Simulation summary

We ran r²SCAN+rVV10//rev-vdW-DF2 on the reaction CH* → C* + H* on Al-terminated γ-TiAl(110) precovered with 15.3 Al per nm² (1.37 nm² surface supercell) (remark: the same calculation in rev-vdW-DF2 missed its lab check on clean surfaces' barriers; the slab's lower magnetic state isn't used) and found that its barrier height from the adsorbed reactant to the transition state is 1.59 eV, its reverse barrier height, E<sub>b</sub>,rev, from products at infinite separation on the surface is 1.89 eV and its transition-state energy relative to that on the clean surface, both referenced to the gas phase is 0.79 eV.

We ran r²SCAN molecular dynamics on the Si recoil in Si<sub>2</sub>N<sub>2</sub>O (disilicon dinitride oxide) (sinoite structure, axes c < b < a, bonded to 3 N and 1 O, 200-atom cell at 0 K) (remark: this method missed its lab check in oxides) and found that its mean E<sub>d</sub> for any lasting damage, 6 random directions is 46.5 eV, its lowest threshold displacement energy for any lasting damage, of 12 directions tried is 21.6 eV, its ⟨E<sub>d</sub>⟩ (Frenkel pair, not necessarily of the recoiling atom), 6 random directions is 53.0 eV and its minimum threshold displacement energy, TDE, to create a Frenkel pair (struck atom or another) over 12 recoil directions is 21.6 eV.

We ran HSE06 on r²SCAN geometries on an In atom (bonded to 6 O; 3.21 Å from the defect) at interstitial H (charge -1; as H on metal; nearest metals In at 1.9 Å, In at 2.0 Å, Zn at 2.9 Å, In at 3.1 Å and In at 3.1 Å) in amorphous In-Zn-O with In:Zn = 2:1 (remark: such values missed their lab check, which had only other elements; a learned potential made the glass; usually not the lowest form at this charge) and found that its nuclear quadrupole interaction constant C_Q(¹¹⁵In) is -299 MHz.

We ran rev-vdW-DF2 on the band of the O-H stretch of OH bonded to Hf (the lower in wavenumber of 2 such; one mode per cell) at the reacting site after the step O-HfCl2(OH)* + H2O → O-HfCl(OH)2* + HCl (earlier: HfCl4 binds at O-H and loses Cl as HCl, then H2O replaces the grafted group's Cl with OH, releasing HCl) on (101) surface of α-cristobalite SiO<sub>2</sub> with 4.9 Q³ silanols/nm² (1.6 nm² supercell) (remark: such values missed their lab check in r2SCAN+rVV10; the product may have lower forms) and found that its harmonic frequency is 3687 cm⁻¹.

We ran RPBE ΔSCF on r²SCAN+rVV10 geometries on an F atom (in C5HF4O2; bonded to C; one of 4 alike) of reacted hexafluoroacetylacetone (enol) (split into C5HF4O2 (on Ti), 2 × F (on Ti) and H (on Ti)) on bare Ti(0001) (coverage 0.84 per nm²) (remark: not checked against measurements; other products may be lower) and found that its core-level F 1s binding-energy shift (relative to F bonded to C in gaseous Hhfac, a mean over 6 such atoms, after adding the adsorbate-free surface's work function) is -2.06 eV.

When the phosphorus interstitial (P<sub>i</sub>) in OsAl [Pm-3m] (in equilibrium with P2 at 1 bar, compound phases excluded) is calculated with r²SCAN+rVV10 on rescaled r²SCAN geometries (remark: not checked against measurements), the log10 of the equilibrium concentration of dissolved P in atoms per host atom at 100 °C is -40.7, the log10 of the equilibrium concentration of dissolved P in atoms per host atom at 400 °C is -24.8 and the log10 of the equilibrium concentration of dissolved P in atoms per host atom at 800 °C is -17.4.

We ran HSE06 hybrid DFT on interstitial zinc diffusion in fluorite calcium difluoride (path: the lowest for long-range travel, charge +2) (remark: not checked against measurements) and found that its diffusion barrier is 1.92 eV.

When the aqueous cleavage of the Si-Sb bond of SiH2(OH)-SbH2 (a cluster model of antimony-doped silicon) by OH⁻ with N(CH3)4⁺ (explicit solvation by 3 extra waters, 1 molar etchant in preassociated form, direct channel, not via an adduct) is calculated with LC-ωPBE-D3(BJ)/SMD//B3LYP-D4 (remark: this method missed its lab check), the Gibbs free energy of the reactant complex relative to the separated reactants at 25 °C is -16.5 kJ/mol, the Gibbs energy of the first transition state relative to the separated reactants (Si-O forms, Si-Sb breaks and 2 H transfers, 25 °C) is 40.4 kJ/mol, the G(intermediate) − G(separated reactants) at 25 °C (bond broken, new group on the center) is -45.7 kJ/mol, the Gibbs free energy of the second transition state (H transfer) relative to the separated reactants at 25 °C is -23.1 kJ/mol and the product-complex free energy at 25 °C, referenced to the free reactants is -77.3 kJ/mol.

We ran HSE06 hybrid DFT on the tin–nitrogen complex (SnGe–NGe) in germanium-I (minimum-energy configuration at every charge state) and found that its (0/-) CTL above the VBM is 0.46 eV, its pressure coefficient of the (0/-1) transition level relative to the valence band maximum is 20 meV/GPa and its linear pressure coefficient of E<sub>CBM</sub> − ε(0/-1) is 31 meV/GPa.

When a freestanding 0.8-nm-thick (100)-oriented thin film of CuAl<sub>2</sub> (copper dialuminide) [I4/mcm] (ordered chlorine adsorption at 3.5 atoms/nm² on the upper face of a slab of 8 atomic planes, each side ending in Al initially 1.09 Å from the Al plane beneath, conduction along [001] at 300 K) is calculated with PBEsol on rescaled r²SCAN geometries (remark: not checked against measurements), the width-normalised ballistic conductance for a chemical potential shift of -0.2 eV is 8.01 G₀/nm, the width-normalised ballistic conductance for a chemical potential shift of -0.1 eV is 7.87 G₀/nm, the width-normalised ballistic conductance for a chemical potential shift of +0.1 eV is 7.54 G₀/nm and the width-normalised ballistic conductance for a chemical potential shift of +0.2 eV is 7.36 G₀/nm.

We ran ωB97M-V/SMD//B3LYP-D4 on Si–Si bond scission by aqueous OH⁻ in Si(OH)<sub>3</sub>-Si(SiH<sub>3</sub>)<sub>2</sub>GeH<sub>3</sub> (SiGe cluster model) (3 extra explicit H2O, [etchant] = 1 M, associative pathway) (remark: this method missed its lab check) and found that its relative electronic energy of the product complex (separated reactants set to zero) is -176.0 kJ/mol.

We ran r²SCAN+rVV10 on antipolar orthorhombic (Pbca) Hf<sub>0.5</sub>Zr<sub>0.5</sub>O<sub>2</sub> doped with 3.12 cat.% Ba, charge-compensated by oxygen vacancies on 1.56% of the O sites (in-plane lattice fixed to the polar phase's (001) plane at -2% biaxial strain, most stable orientation of this phase, one Zr<sub>16</sub>Hf<sub>15</sub>BaO<sub>63</sub> special quasirandom structure) (remark: not checked against measurements) and found that its pseudocubic lattice parameter, shortest axis is 4.942 Å, its intermediate pseudocubic lattice parameter is 5.167 Å and its longest pseudocubic lattice parameter is 5.272 Å.

When the reaction Al(CH3CH(CH2)CH3)2* + NiCl2* → Al(CH3CH(CH2)CH3)2Cl* + NiCl* on Al-terminated NiAl(100) is calculated with optB88-vdW//rev-vdW-DF2 (remark: the same calculation in rev-vdW-DF2 missed its lab check), the E<sub>TS</sub> − E<sub>IS</sub>, with the reactants adsorbed separately as the initial state is 0.55 eV.

When an ordered monolayer of the carboxylic acid C12H24O2 (R-COOH → RCOO* + ½ H2, R = undecyl) on bare Ta(110) is calculated with r²SCAN+rVV10 on rev-vdW-DF2 geometries (remark: not checked against measurements; a small difference, which magnifies errors; at one density or more, a carboxylate has bent over, and binds through its carbon too), the differential reaction energy per molecule from 3.72 to 4.35 molecules/nm² (negative = favorable) is -3.3 eV and the differential reaction energy per molecule from 4.35 to 5.21 molecules/nm² (negative = favorable) is -3.4 eV.

We ran LDA on PBEsol geometries on randomly distributed Ge_Mo substitutional defects in Mo (molybdenum) [Im-3m] (N<sub>defects</sub>/N<sub>sites</sub> = 6.0/100) and found that its density of states at the Fermi level is 0.58 states/(eV atom).

We ran r²SCAN on r²SCAN+rVV10 geometries on a Br atom (in Br3Si; bonded to Si, and to Hf of the surface; one of 2 alike) of reacted SiBr4 (split into Br3Si (on Hf and O) and Br (on Hf)) on bare monoclinic HfO2(-111) (coverage 0.76 per nm²) (remark: other products may be lower) and found that its net Bader charge of the bromine atom in the ground state is -0.66 e, its net Bader charge of the core-ionized bromine atom, core-hole charge included is 0.05 e, its Bader electrons gained by the adsorbate upon core-hole creation (overestimates the charge transfer) is 0.15 and its initial-state ΔBE(Br 3d5/2) range across like atoms (max − min) is 0.07 eV.

When a near-interfacial O_i defect in the SiO<sub>2</sub>-on-4H-SiC(11-20) structure (depth of 0.0 Å in amorphous SiO<sub>2</sub> from interface 1, 3 Si neighbor(s) in charge state +2, 2 Si neighbor(s) in charge state -2) is calculated with HSE06 hybrid DFT (remark: one site in one model; the defect moves or rebonds away from this site), the net spin polarization N↑ − N↓ in charge state -1 is 1 μ_B, the O–Si bond length, the shortest bond of the O atom, in charge state -1 is 1.580 Å, the intrinsic atomic orbital (IAO) partial charge of O in charge state -1 is -0.91 e and the highest Hirshfeld atomic spin density, on C, q = -1 is 0.57 μ_B.

We ran HSE06 hybrid DFT on Fe on Ga's site next to Li on Ga's site in wurtzite GaN [P63mc] (charge 0, spin 5/2, about C1 symmetry, nucleus: Ga with 4 N at 1.94 to 1.95 Å, 3.21 Å from the atom with the most spin) (remark: the ground state is unsure; may be spin-contaminated; the isotropic part lacks core polarization) and found that its Fermi contact term for ⁶⁹Ga is 19.9 MHz and its anisotropic part (A∥ − a<sub>iso</sub>)/2 of the ⁶⁹Ga hyperfine interaction is 1.70 MHz.

When CH<sub>3</sub>NH* → CH<sub>3</sub>* + NH* on the Al/Cu-terminated η2-CuAl(001) surface, indexed with b < c < a is calculated with optB88-vdW//rev-vdW-DF2 (remark: not checked against measurements), the reaction energy with each species adsorbed separately is -0.16 eV.

We ran r²SCAN+rVV10 on free-standing pentagonal PdSe<sub>2</sub> ML with Fe on one Pd site (remark: such values missed their lab check) and found that its (+/0) CTL above the VBM is -0.13 eV, its (+/0) CTL below the CBM is 1.74 eV, its vacuum-aligned ε(+1/0) is -5.74 eV, its (0/-) CTL above the VBM is 1.79 eV, its (0/-) CTL below the CBM is -0.18 eV and its vacuum-aligned ε(0/-1) is -3.82 eV.

We ran HSE06 on r²SCAN geometries on an O atom (of a hydroxyl; neighbours Zn at 2.02 Å (which has 4 O), In at 2.19 Å (6 O), In at 2.35 Å (6 O); H at 0.990 Å; 0.99 Å from the defect) at interstitial H (charge +1; as a hydroxyl; nearest metals Zn at 2.3 Å, In at 2.6 Å, In at 2.6 Å, In at 2.6 Å and In at 3.0 Å) in amorphous In-Ga-Zn oxide (In:Ga:Zn = 3:1:1) (remark: such values missed their lab check; a learned potential made the glass; the structure isn't a minimum in HSE06; includes a lasting rearrangement of the glass; the sign means little, as η is near 1) and found that its C_Q(¹⁷O) is 4.72 MHz and its electric-field-gradient (EFG) asymmetry η is 0.95.

We ran r2SCAN meta-GGA on GaSb (F-43m) with Ge on 3.12% of the Sb sites (5.5×10²⁰ cm⁻³) (periodic array of neutral dopants, at the undoped r2SCAN+rVV10 lattice, no spin-orbit coupling) (remark: not checked against measurements) and found that its energy separation of the L valley from the lowest conduction band minimum in the undoped crystal is 0.194 eV, its L-valley energy shift with respect to the CB edge due to doping is 0.012 eV, its undoped-host conduction valley offset from the CBM at 0.81 along Γ→X is 0.557 eV and its dopant-induced change in the offset from the band edge of the conduction valley at 0.81 of the Γ–X line is 0.019 eV.

When a C atom (in CF; bonded to F, and to O and Al of the surface) of reacted CF2 (split into CF (on Al and O) and F (on Al)) on amorphous Al<sub>2</sub>O<sub>3</sub> bearing 7.2 fluorine atoms per square nanometer (surface coverage 0.90 nm⁻²) is calculated with r²SCAN ΔSCF on r²SCAN+rVV10 geometries (remark: its lab check passed, but had no case like this; one small patch, and a learned potential made the glass; the surface is metastable, as it has a lower form; other products may be lower; less sure, as electrons probably drifted into a level that the hole pulls down), the C 1s core ionization energy (relative to the vacuum level of the surface with no adsorbate, calibrated using one experimental peak) is 295.84 eV.

We ran rev-vdW-DF2//r²SCAN+rVV10 on the reaction AsH2C(CH3)3(g) → AsHC(CH3)3* + H* (dissociative adsorption) at two top atoms that face each other across a trough (bare Si and bare Si) on Si(110) surface with its remaining dangling bonds terminated by H (surface cell area 1.25 nm²) (remark: not checked against measurements) and found that its E<sub>rxn</sub> (product vs. separated reactants) is -2.63 eV.